r2SCAN+rVV10 run on orthorhombic CsGaAs4 in #62 finished: shear modulus = 24 GPa, Young's modulus = 58 GPa